cubic HfGa₇ [Fm3̄m, No. 225] by HSE06 => mean density of states in a window of roughly ±0.4 eV centred on EF 0.380 states/eV per atom
Cu3Au-type Pt₃Sn, Ca on the Sn site (CaSn), 1 in 8 by r2SCAN => mean density of states in a window of roughly ±0.4 eV centred on EF 0.411 states/eV per atom